Task: estimate the HSE06 hybrid DFT result for KRb2Ag3O6 (potassium rubidium silver oxide) [No. 12] (C2/m atomic arrangement with 67% mixed pairs).
Answer: E_f -0.54 eV per atom

Q: What does AM05 give for TaW7 intermetallic [No. 12] (remark: doubtful: it includes the strain energy of another functional's geometry)?
A: The E_f is -0.04 eV per atom.

Q: What does r2SCAN meta-GGA give for Ag2Mn2TiSe6 (silver manganese titanium selenide) [No. 162] (remark: doubtful: it includes the strain energy of another functional's geometry)?
A: The E_f is -0.67 eV per atom.

Task: estimate the PBEsol+SOC result for LaY3Ag2 [P4/mmm].
Answer: E_f -0.21 eV per atom

Task: estimate the DFT-LDA result for Zr2V2C3 [C2/m] (remark: doubtful: it includes the strain energy of another functional's geometry).
Answer: E_f -0.75 eV per atom

Q: What does SOGGA give for RbZn2Cl5 (rubidium zinc chloride) [No. 5]?
A: The E_f is -1.36 eV per atom.

Q: What does r2SCAN meta-GGA give for Cs2RuF6 (cesium ruthenium fluoride) [No. 225]?
A: The E_f is -2.59 eV per atom.

Q: What does MACE-MPA-0 (machine-learned potential) give for K3AuS2 (potassium gold sulfide) [No. 155]?
A: The E_f is -0.79 eV per atom.

Task: estimate the WC result for D022-type trinickel aluminide (remark: doubtful: it includes the strain energy of another functional's geometry).
Answer: E_f -0.41 eV per atom
In experiments on Ni3Al (Pm-3m), the formation enthalpy is -153 kJ/mol (298 K, Knudsen effusion mass spectrometry).

Task: estimate the rev-vdW-DF2 result for PdNb2Se6 (palladium niobium selenide) [No. 12].
Answer: E_f -0.62 eV per atom

Q: What does r2SCAN meta-GGA give for InB6Sb7 [No. 146]?
A: The E_f is 0.35 eV per atom.

Q: What does LAK give for NbW2B6 (niobium tungsten boride) [No. 166] (remark: doubtful: it includes the strain energy of another functional's geometry)?
A: The E_f is -0.26 eV per atom.

Q: What does r2SCAN meta-GGA give for Zr3Ru2Pt intermetallic [No. 123]?
A: The E_f is -0.80 eV per atom.

Q: What does PET-OMat-S (machine-learned potential) give for ordered HgSe0.125S0.375Te0.5 [No. 5]?
A: The E_f is -0.14 eV per atom.

Task: estimate the MACE-MPA-0 (machine-learned potential) result for Mo2Co3Al intermetallic [No. 65].
Answer: E_f -0.09 eV per atom

Q: What does r2SCAN meta-GGA give for LiNbS2 [P-6m2]?
A: The E_f is -1.48 eV per atom.